Calculated properties

orthorhombic niobium molybdenum nitride NbMoN2 (Pmma, No. 51) by GGA-PBEsol => D(E) averaged from about 0.2 eV below to about 0.2 eV above E_F 0.437 states/eV per atom
monoclinic Ag2ZnSiSe2Te2 (C2, No. 5), uniaxial strain ∥ [100]: -1% by PET-MAD-S 1.6 (machine-learned potential) => strain energy per atom 0.360 meV/atom, uniaxial stress (tension positive) -0.426 GPa
orthorhombic Sr2Mg2SiGe (Ima2, No. 46) by GGA-PBEsol => longitudinal wave velocity of the polycrystalline aggregate 4.944 km/s, shear sound speed (polycrystalline) 3.010 km/s, elastic-constant Debye temperature T_D 337.0 K
Ga6N3As2Sb (Cm) by r²SCAN => a 12.09 Å, length of lattice vector b 3.615 Å, c-axis lattice parameter 10.43 Å, calculated density 5.866 g/cm³, average nearest-neighbour interatomic distance 2.099 Å, conventional-cell β 114.6 degrees